Calculated properties

Within linear response in r2SCAN, YPdAl (Pnma) is found to have an electron-phonon coupling parameter λ_el-ph of 0.37.
SrAgIn4 (Cmcm) was studied in linear response in r2SCAN, where its electron-phonon coupling parameter λ_el-ph equals 0.52.